DFT results

formation of the weakly bound complex InO⁺ plus free OH and 2 outgoing electrons by electron impact on gas-phase InO(OH) | PBE0-D3(BJ)//ωB97X-D3(BJ) (remark: not checked against measurements) | 0 K thermochemical threshold energy 11.71 eV
CH2F2 adsorbed on bare NiAl(110), coverage 1.08 per nm², intact | r2SCAN+rVV10 (remark: this method missed its lab check) | adsorption energy E_ads (negative = exothermic) -0.25 eV
a-InGaZnO (In:Ga:Zn = 1:1:2), Zn atom (bonded to 5 O; 2.83 Å from the defect) at interstitial H (charge +1; as a hydroxyl; nearest metals In at 2.5 Å, In at 2.6 Å, Zn at 2.7 Å, In at 2.8 Å and Zn at 2.8 Å) | HSE06 on r2SCAN geometries (remark: such values missed their lab check; a learned potential made the glass) | electric quadrupole interaction constant C_Q(⁶⁷Zn) 31.7 MHz
SiH(ads) on Rh(211) | optB88-vdW//rev-vdW-DF2 (remark: the same calculation in rev-vdW-DF2 missed its lab check) | ΔE_form (ref. SiH4(g) and H2(g)) -2.48 eV
gaseous Si(NSi2H6), name: (disilylamido)silicon | r2SCAN-D4//ωB97X-D3(BJ) (remark: not checked against measurements) | vertical ionization energy 6.87 eV | adiabatic ionisation potential (AIP) 6.49 eV | vertical first electron affinity 0.76 eV | electron affinity (adiabatic) 1.08 eV | first VDE of the corresponding monoanion 1.34 eV
gas-phase dissociative ionization e⁻ + RuMeCl3 → RuMeCl2 + Cl⁺ + 2 e⁻ | B2GP-PLYP-D3(BJ)//ωB97X-D3(BJ) (remark: not checked against measurements; a ground state's spin is unsure) | 0 K thermochemical threshold energy 15.60 eV
the gas-phase dissociative electron attachment e⁻ + Ru(PF3)3 → Ru(PF3)2 + PF3⁻ | PBE0-D3(BJ)//ωB97X-D3(BJ) (remark: not checked against measurements; a ground state's spin is unsure) | 0 K thermochemical threshold energy 1.90 eV
(Ca, Si)-codoped w-AlN with Ca on 8.33% and Si on 8.33% of cation sites, (0001) film with ε_xx = ε_yy = +3% in the film plane, one Al40Ca4Si4N48 SQS supercell, all dipoles reversed together via the layered hexagonal structure | r2SCAN+rVV10 (remark: this method missed its lab check; real films switch at far lower fields) | forward intrinsic coercive field (maximum-slope estimate from the switching path) 27.5 MV/cm | theoretical intrinsic coercivity from the steepest slope of the polarization-reversal path, backward 27.8 MV/cm
SiClOH(ads) → SiOH(ads) + Cl(ads) on Si-terminated tetragonal WSi2(112) | optB88-vdW//rev-vdW-DF2 (remark: the same calculation in rev-vdW-DF2 missed its lab check) | activation barrier relative to the adsorbed reactant 0.38 eV
amorphous InGaZnO4, O atom (bonded to 1 In, 1 Ga and 1 Zn at 1.84 to 2.02 Å), quenched sample no. 2, free of defects | r2SCAN with semicore states (remark: such values missed their lab check; a learned potential made the glass) | ¹⁷O NMR quadrupolar coupling parameter C_Q 5.35 MHz
B2 ZrOs, DFT-r2SCAN optimised crystal structure | PBEsol + Boltzmann transport with a constant mean free path (remark: the same calculation in r2SCAN missed its lab check) | ordinary Hall effect (OHE) coefficient at 295 K (weak field, negative for electrons) 3.00 ×10⁻¹⁰ m³/C
Si0.5Ge0.5(100)-(2×1):H with one H per dimer atom, surface Si atom (bonded to 2 Si and Ge, and to O of the adsorbate; 1.3 Å below the adsorbate-free surface's top heavy atom) beside reacted RuO4 (split into O3Ru (on Ge and Si) and O (on Si)), surface coverage 0.82 nm⁻² | r2SCAN+rVV10 (remark: one random arrangement of the alloy; other products may be lower) | shortest Si-Si bond distance 2.33 angstrom | largest bonded Si–Si distance 2.41 angstrom | internuclear distance of the silicon-germanium bond 2.38 angstrom | d(Si–O_ads) 1.66 angstrom
clean Mo(110), band of the Hf-Cl stretch of Cl bonded to Hf (one mode per cell) at the reacting site after the step HfCl4 → HfCl3* + Cl*, cell area 1.1 nm² | r2SCAN+rVV10 (remark: not checked against measurements; the product may have lower forms) | I_IR per cell (E ⊥ surface) 21 km/mol
a-InGaZnO (In:Ga:Zn = 1:4:1), Ga atom (neighbours O at 1.90, 1.92, 1.94 and 2.07 Å; nearest metal Ga at 2.84 Å; 1.86 Å from the defect) with the most spin in its sphere at an O vacancy (charge +1; the missing O was bonded to 3 In and 1 Ga; nearest metals Ga at 1.9 Å, In at 2.3 Å, In at 2.6 Å, In at 2.6 Å and Ga at 3.2 Å) | HSE06 on r2SCAN geometries (remark: not checked against measurements; a learned potential made the glass; this method's Ga and In couplings were 30 to 70% too small in two measured radicals; the isotropic part lacks core polarization; this form is never the stable one in HSE06) | ⁶⁹Ga Fermi-contact hyperfine constant 1389 MHz | smallest-magnitude principal value of the ⁶⁹Ga hyperfine tensor 1348 MHz | intermediate-magnitude principal value of the ⁶⁹Ga hyperfine tensor 1350 MHz | largest-magnitude principal value of the ⁶⁹Ga hyperfine tensor 1468 MHz
yttrium- and niobium-codoped HfO2, space group Pbcn (No. 60), cation-site fractions 6.25% Y and 6.25% Nb, zero pressure, one Hf28Y2Nb2O64 SQS | HSE06 on r2SCAN+rVV10 geometries (remark: not checked against measurements) | calculated band gap (counting any defect levels) 5.17 eV
H loss from CH2CH* to give C2H2* and H* on the Si-terminated (210) facet of TiSi (axis convention b < c < a) | harmonic transition-state theory on optB88-vdW//rev-vdW-DF2 (remark: the same calculation in rev-vdW-DF2 missed its lab check on barriers) | log10(k_f/s⁻¹) at 200 °C 4.9 | log10(k_f/s⁻¹) at 300 °C 6.3 | log10(k_f/s⁻¹) at 400 °C 7.2 | log₁₀(k_−1/s⁻¹), reverse step, per site with θ = 1 for each reacting adsorbate, T = 300 °C 6.6
an O vacancy near the interface of amorphous HfO2 on amorphous InGa3Zn2O8, 0.7 Å into the amorphous InGa3Zn2O8 from interface 1 | HSE (remark: one site in one model; shallow levels aren't counted; a nearby site is lower; a lower state of another sort isn't counted; a lower structure may be missing) | charge state stable throughout the band gap of amorphous InGa3Zn2O8 2 e
Σ7 (321) twin boundary in B20 CoSi | GGA-PBEsol (remark: not checked against measurements) | grain boundary energy 1.454 J/m^2
(110)-oriented silicon in which every top surface atom carries one H atom, etch step (*Si)(*SiH)2SiH + H2(g) → (*SiH)2SiH2 + *SiH (H2 breaking the Si-Si back bond), 1.25 nm² surface cell | rev-vdW-DF2//r2SCAN+rVV10 (remark: r2SCAN+rVV10 missed its lab check on barriers) | activation energy from the adsorbed state 2.65 eV | energy of the transition state with respect to the infinitely separated reactants 2.61 eV | backward activation energy E_a,b 2.18 eV
SiF4 adsorbed on Si-terminated TaSi2(10-12) | detailed balance with unit sticking on optB88-vdW//rev-vdW-DF2 (remark: the same calculation in rev-vdW-DF2 missed its lab check on binding energies) | log10(k_d/s⁻¹) for desorption at 200 °C 12.1 | log10(k_d/s⁻¹) for desorption at 300 °C 12.5 | log10(k_d/s⁻¹) for desorption at 400 °C 12.7
fluorosilicate glass (SiOF) with 7% F (modelled as Si36F8O68), reaction Si-O + H2O → Si-OH + H-O of one molecule with one Si-O bond, at one 1.62 Å bond picked for a low transition state, with the attacked Si bonded to 1 F and 3 O, and the leaving O to 2 Si at an angle of 135° to the bond | rev-vdW-DF2 on r2SCAN+rVV10 geometries (remark: barely checked against measurements; the glass is a bond-switching model; probably about 0.2 eV too low, to judge by coupled cluster on molecules) | E_TS (vs. free gas + empty glass) 0.66 eV | energy barrier relative to the most stable pre-reaction complex at the bond 0.99 eV
Al(CH2CHCH2)Cl2 adsorbed on Al/Rh-terminated RhAl(110) | detailed balance with unit sticking on r2SCAN+rVV10//rev-vdW-DF2 (remark: the same calculation in rev-vdW-DF2 missed its lab check on binding energies) | log10(k_d/s⁻¹) for desorption at 200 °C -10.9 | log10(k_d/s⁻¹) for desorption at 300 °C -5.7 | log10(k_d/s⁻¹) for desorption at 400 °C -2.1
gaseous FeCl | PBE0-D3(BJ) (remark: a ground state's spin is unsure) | permanent electric dipole moment 4.27 D | E_HOMO -5.61 eV | calculated E_gap (HOMO-LUMO) 2.37 eV | zero-point energy (ZPE) 2.5 kJ mol⁻¹ | standard-state entropy at 298 K 249 J/(mol K) | harmonic frequency of the mode with the highest IR intensity 417 1/cm
hydroxylated monoclinic ZrO2(001), with 7.5 bridging OH per nm², reaction O-H* + Hf(NEtMe)4 → O-Hf(NEtMe)3* + HNEtMe (first ligand exchange), 1.07 nm² cell | rev-vdW-DF2//r2SCAN+rVV10 (remark: r2SCAN+rVV10 missed its lab check on barriers; crowded by its periodic images) | activation energy from the adsorbed state 0.02 eV | barrier height measured from the separated reactants -1.87 eV | reverse barrier height measured from the adsorbed product state 0.27 eV